* Ag2TaV2S6 (space group P-1): r2SCAN zz component of the Ag electric-field-gradient tensor in its principal axis system 11.8 ×10²¹ V/m², electric field gradient asymmetry η at the silver nucleus 0.97, zz component of the Ta electric-field-gradient tensor in its principal axis system -8.14 ×10²¹ V/m², electric field gradient asymmetry η at the tantalum nucleus 0.79, absolute value of eQV_zz/h at the tantalum nucleus 624 MHz, highest ν_NQR(Ta) 125 MHz
* La6SbP2Se3 (space group C2/m, #12): r2SCAN+rVV10 zz component of the Sb electric-field-gradient tensor in its principal axis system 1.67 ×10²¹ V/m², electric field gradient asymmetry η at the antimony nucleus 0.27, absolute value of eQV_zz/h at the antimony nucleus 21.9 MHz, highest ν_NQR(Sb) 6.47 MHz, zz component of the P electric-field-gradient tensor in its principal axis system 0.46 ×10²¹ V/m², electric field gradient asymmetry η at the phosphorus nucleus 0.29
* Ba5BiI5 (space group C2/m, #12): r2SCAN+rVV10 zz component of the Bi electric-field-gradient tensor in its principal axis system 8.75 ×10²¹ V/m², electric field gradient asymmetry η at the bismuth nucleus 0.92, absolute value of eQV_zz/h at the bismuth nucleus 89.3 MHz, highest ν_NQR(Bi) 13.8 MHz
* Ta4CoC2 (space group Cmcm, #63): r2SCAN zz component of the Co electric-field-gradient tensor in its principal axis system 4.19 ×10²¹ V/m², electric field gradient asymmetry η at the cobalt nucleus 0.74, absolute value of eQV_zz/h at the cobalt nucleus 42.6 MHz, highest ν_NQR(Co) 8.59 MHz, zz component of the C electric-field-gradient tensor in its principal axis system -0.47 ×10²¹ V/m², electric field gradient asymmetry η at the carbon nucleus 0.09
* La2Ni2Te (space group P-6m2): r2SCAN+rVV10 zz component of the La electric-field-gradient tensor in its principal axis system -8.68 ×10²¹ V/m², electric field gradient asymmetry η at the lanthanum nucleus 0.00, absolute value of eQV_zz/h at the lanthanum nucleus 43.2 MHz, highest ν_NQR(La) 9.27 MHz, zz component of the Te electric-field-gradient tensor in its principal axis system 6.41 ×10²¹ V/m², electric field gradient asymmetry η at the tellurium nucleus 0.00
* ErPd2Ge (space group Pnma, #62): r2SCAN zz component of the Pd electric-field-gradient tensor in its principal axis system -5.39 ×10²¹ V/m², electric field gradient asymmetry η at the palladium nucleus 0.49, absolute value of eQV_zz/h at the palladium nucleus 86.0 MHz, highest ν_NQR(Pd) 24.7 MHz, zz component of the Ge electric-field-gradient tensor in its principal axis system 5.32 ×10²¹ V/m², electric field gradient asymmetry η at the germanium nucleus 0.60
* Tl2CaF8 (space group C2/m): r2SCAN zz component of the Tl electric-field-gradient tensor in its principal axis system -18.4 ×10²¹ V/m², electric field gradient asymmetry η at the thallium nucleus 0.41, zz component of the Ca electric-field-gradient tensor in its principal axis system 3.79 ×10²¹ V/m², electric field gradient asymmetry η at the calcium nucleus 0.29, absolute value of eQV_zz/h at the calcium nucleus 3.74 MHz, highest ν_NQR(Ca) 0.794 MHz
* CuNiP2O7 (space group P-1, #2): r2SCAN+U zz component of the Cu electric-field-gradient tensor in its principal axis system -17.7 ×10²¹ V/m², electric field gradient asymmetry η at the copper nucleus 0.45, absolute value of eQV_zz/h at the copper nucleus 94.4 MHz, highest ν_NQR(Cu) 48.8 MHz, zz component of the Ni electric-field-gradient tensor in its principal axis system 2.54 ×10²¹ V/m², electric field gradient asymmetry η at the nickel nucleus 0.97
* La2Co3Ru (space group Cm): r2SCAN zz component of the Ru electric-field-gradient tensor in its principal axis system -6.11 ×10²¹ V/m², electric field gradient asymmetry η at the ruthenium nucleus 0.85, absolute value of eQV_zz/h at the ruthenium nucleus 67.9 MHz, highest ν_NQR(Ru) 18.4 MHz
* Sr2MgPd3Zn4 (space group P-4m2, #115): r2SCAN zz component of the Sr electric-field-gradient tensor in its principal axis system 2.53 ×10²¹ V/m², electric field gradient asymmetry η at the strontium nucleus 0.21, absolute value of eQV_zz/h at the strontium nucleus 18.6 MHz, highest ν_NQR(Sr) 3.09 MHz, zz component of the Mg electric-field-gradient tensor in its principal axis system 0.23 ×10²¹ V/m², electric field gradient asymmetry η at the magnesium nucleus 0.00
* CoFeP2O7 (space group P1, #1): r2SCAN+U zz component of the Co electric-field-gradient tensor in its principal axis system 8.26 ×10²¹ V/m², electric field gradient asymmetry η at the cobalt nucleus 0.87, absolute value of eQV_zz/h at the cobalt nucleus 83.8 MHz, highest ν_NQR(Co) 16.5 MHz, zz component of the Fe electric-field-gradient tensor in its principal axis system 16.6 ×10²¹ V/m², electric field gradient asymmetry η at the iron nucleus 0.51
* Ag2CuPdCl6 (space group P1, #1): r2SCAN+U+rVV10 zz component of the Cu electric-field-gradient tensor in its principal axis system -8.21 ×10²¹ V/m², electric field gradient asymmetry η at the copper nucleus 0.19, absolute value of eQV_zz/h at the copper nucleus 43.7 MHz, highest ν_NQR(Cu) 22.0 MHz
* PbTi2O5 (space group Pmmn, #59): r2SCAN zz component of the Pb electric-field-gradient tensor in its principal axis system -13.1 ×10²¹ V/m², electric field gradient asymmetry η at the lead nucleus 0.02, zz component of the Ti electric-field-gradient tensor in its principal axis system -1.87 ×10²¹ V/m², electric field gradient asymmetry η at the titanium nucleus 0.27, absolute value of eQV_zz/h at the titanium nucleus 11.2 MHz, highest ν_NQR(Ti) 2.37 MHz
* Mg30CoFeO32 (space group P4/mmm): r2SCAN+U zz component of the Co electric-field-gradient tensor in its principal axis system 10.7 ×10²¹ V/m², electric field gradient asymmetry η at the cobalt nucleus 0.01, absolute value of eQV_zz/h at the cobalt nucleus 109 MHz, highest ν_NQR(Co) 23.3 MHz, zz component of the Fe electric-field-gradient tensor in its principal axis system 19.8 ×10²¹ V/m², electric field gradient asymmetry η at the iron nucleus 0.08
* HgGe2S4 (space group I4/m, #87): r2SCAN+rVV10 zz component of the Ge electric-field-gradient tensor in its principal axis system -1.97 ×10²¹ V/m², electric field gradient asymmetry η at the germanium nucleus 0.00, absolute value of eQV_zz/h at the germanium nucleus 9.35 MHz, highest ν_NQR(Ge) 1.56 MHz, zz component of the S electric-field-gradient tensor in its principal axis system -16.7 ×10²¹ V/m², electric field gradient asymmetry η at the sulfur nucleus 0.57
* LiAg3Te2 (space group C2/m, #12): r2SCAN zz component of the Li electric-field-gradient tensor in its principal axis system 0.06 ×10²¹ V/m², electric field gradient asymmetry η at the lithium nucleus 0.64, absolute value of eQV_zz/h at the lithium nucleus 0.058 MHz, highest ν_NQR(Li) 0.031 MHz
* FeIn2Te4 (space group I-42m): r2SCAN+rVV10 zz component of the Fe electric-field-gradient tensor in its principal axis system 15.1 ×10²¹ V/m², electric field gradient asymmetry η at the iron nucleus 0.01, zz component of the In electric-field-gradient tensor in its principal axis system -1.85 ×10²¹ V/m², electric field gradient asymmetry η at the indium nucleus 0.02, absolute value of eQV_zz/h at the indium nucleus 34.6 MHz, highest ν_NQR(In) 5.77 MHz
* Ca2Rh2Sn (space group P4/mbm): r2SCAN zz component of the Ca electric-field-gradient tensor in its principal axis system -3.65 ×10²¹ V/m², electric field gradient asymmetry η at the calcium nucleus 0.22, absolute value of eQV_zz/h at the calcium nucleus 3.60 MHz, highest ν_NQR(Ca) 0.768 MHz, zz component of the Rh electric-field-gradient tensor in its principal axis system -2.53 ×10²¹ V/m², electric field gradient asymmetry η at the rhodium nucleus 0.07
* CsRe(PO4)2 (space group P-3, #147): r2SCAN zz component of the Cs electric-field-gradient tensor in its principal axis system 7.10 ×10²¹ V/m², electric field gradient asymmetry η at the cesium nucleus 0.00, absolute value of eQV_zz/h at the cesium nucleus 0.589 MHz, highest ν_NQR(Cs) 0.126 MHz, zz component of the Re electric-field-gradient tensor in its principal axis system 28.7 ×10²¹ V/m², electric field gradient asymmetry η at the rhenium nucleus 0.09
* ZnH2Cl2 (space group P4_2/mmc, #131): r2SCAN+rVV10 zz component of the Zn electric-field-gradient tensor in its principal axis system 0.59 ×10²¹ V/m², electric field gradient asymmetry η at the zinc nucleus 0.00, absolute value of eQV_zz/h at the zinc nucleus 1.73 MHz, highest ν_NQR(Zn) 0.518 MHz, zz component of the H electric-field-gradient tensor in its principal axis system 3.23 ×10²¹ V/m², electric field gradient asymmetry η at the hydrogen nucleus 0.00
* Rb3Ag2HgCl9 (space group P-3m1, #164): r2SCAN+rVV10 zz component of the Ag electric-field-gradient tensor in its principal axis system -0.02 ×10²¹ V/m²
* Mg3Pd2Sn2 (space group C2/m, #12): r2SCAN zz component of the Pd electric-field-gradient tensor in its principal axis system 5.81 ×10²¹ V/m², electric field gradient asymmetry η at the palladium nucleus 0.18, absolute value of eQV_zz/h at the palladium nucleus 92.7 MHz, highest ν_NQR(Pd) 27.6 MHz, zz component of the Sn electric-field-gradient tensor in its principal axis system 22.8 ×10²¹ V/m², electric field gradient asymmetry η at the tin nucleus 0.18
* NASICON-type RbHf2(PO4)3: r2SCAN zz component of the Rb electric-field-gradient tensor in its principal axis system -6.72 ×10²¹ V/m², electric field gradient asymmetry η at the rubidium nucleus 0.00, absolute value of eQV_zz/h at the rubidium nucleus 21.7 MHz, highest ν_NQR(Rb) 10.8 MHz, zz component of the Hf electric-field-gradient tensor in its principal axis system -5.69 ×10²¹ V/m², electric field gradient asymmetry η at the hafnium nucleus 0.00
* CaAu4In5 (space group C2/m, #12): r2SCAN zz component of the Ca electric-field-gradient tensor in its principal axis system 3.26 ×10²¹ V/m², electric field gradient asymmetry η at the calcium nucleus 0.13, absolute value of eQV_zz/h at the calcium nucleus 3.22 MHz, highest ν_NQR(Ca) 0.689 MHz